Computed values

[LAK on r2SCAN geometries] amorphous InZnO_x (In/Zn = 1/2), O atom (bonded to 2 In and 2 Zn; 2.88 Å from the defect) at an O vacancy (charge 0; the missing O was bonded to 4 Zn; nearest metals Zn at 1.6 Å, Zn at 1.7 Å, Zn at 1.8 Å, Zn at 2.4 Å and Zn at 3.4 Å) (remark: such values missed their lab check; a learned potential made the glass): NQCC C_Q for ¹⁷O = 2.22 MHz
[ωB97M-V/SMD//B3LYP-D4 with no outer waters] [InI2(H2O)4]+ in aqueous media, distorted coordination octahedron, total spin 0: E_HOMO = -9.203 eV, lowest virtual orbital energy ε_L (possibly a diffuse state) = -0.344 eV, Gibbs energy of solvation in a continuum solvent = -409.0 kJ mol⁻¹, electric dipole moment with respect to the center of mass = 22.00 D
[RPBE//rev-vdW-DF2] splitting of surface-bound SiI2N(C(CH3)(NCH3))(CH3) into surface-bound SiIN(C(CH3)(NCH3))(CH3) and one iodine adatom on the CoSi2(110) face terminated by both cobalt and silicon: forward barrier E_a,fwd, referenced to the adsorbed reactant = 0.36 eV
[r2SCAN+rVV10] one Cs atom on free-standing monolayer 1H-MoSe2 with two neighbouring empty Se columns, where it lands: Bader charge of Cs = 0.87 e, site-projected moment of Cs (Hirshfeld scheme) = 0.00 μ_B, net spin magnetization = 1 μ_B, d_min(Cs–Se) = 3.46 Å, d_min(Cs–Mo) = 4.17 Å
[r2SCAN on HSE06 geometries] wurtzite GaN [P63mc], Mn on Ga's site next to P on N's site, charge +1, spin 3/2, about Cs symmetry, nucleus: Ga with 4 N at 1.92 to 1.98 Å, 2.89 Å from the atom with the most spin, mean of 2 alike (remark: the sign means little, as η is near 1): nuclear quadrupole coupling constant (NQCC) of gallium-69 = 15.0 MHz
[GGA-PBEsol] Ir (iridium) [Fm-3m, #225], Ar solute substituting for Ir at the 60° dislocation with Burgers vector 1/2⟨110⟩, slip vector 1/2⟨110⟩ on (111), line sense along ⟨110⟩, one defect per 8.1 Å of dislocation length: core-centre distance of the minimum-energy site = 3.6 Å
[LC-ωPBE-D3(BJ)/SMD//B3LYP-D4 with no outer waters] aqueous conversion of [MoO(C3H2O4)(H2O)3] (distorted octahedral, singlet, ligand bound by 2 carboxyl O) to [MoO(C3H2O4)(H2O)2] (square pyramidal, singlet, ligand bound by 2 carboxyl O), balanced by liquid water; ligand, in any protonation state: malonate (remark: not checked against measurements): standard Gibbs energy change at 25 °C = 3.7 kJ mol⁻¹
[DD-RSH-CAM] ordered Ga0.25Al0.75P [P-43m, #215], sodium substitutional on aluminum, alloy with ordered site occupancies: E(−1/−2) - E_VBM = 1.20 eV, E_CBM - E(−1/−2) = 1.26 eV
[RPBE//rev-vdW-DF2] CO on Al/Rh-terminated RhAl(110) with 4.0 preadsorbed Al(CH3) per nm², simulation cell of 1.01 nm² in the surface plane (remark: the same calculation in rev-vdW-DF2 missed its lab check on clean surfaces): adsorption energy ΔE_ads (exothermic negative) = -1.47 eV, E_ads − E_ads(clean surface), positive if weaker = 0.05 eV
[r2SCAN-D4//ωB97X-D3(BJ)] gas-phase ligand exchange between BBr(CH3)2 and Al(CH3)3 to form B(CH3)3 and Al(CH3)2Br (remark: not checked against measurements): H(products) − H(reactants) at 298 K = -85.3 kJ mol⁻¹
[r²SCAN] Al7BN8 [Cm], Sc on Al's site, an ordered alloy, on the 4b site with 4 N neighbours at a mean 1.90 Å: nearest-neighbor Sc-N distance (charge state -2) = 2.09 Å, Sc displacement from the ideal lattice site, charge state -2 = 0.19 Å
[HSE06 on r2SCAN geometries] amorphous GaZnO_x (Ga/Zn = 2/1), Zn atom (bonded to 4 O; 3.72 Å from the defect) at interstitial H (charge +1; as a hydroxyl; nearest metals Ga at 2.3 Å, Ga at 2.4 Å, Ga at 2.6 Å, Zn at 2.6 Å and Zn at 3.0 Å) (remark: such values missed their lab check; a learned potential made the glass): ⁶⁷Zn quadrupolar coupling constant C_Q = 25.0 MHz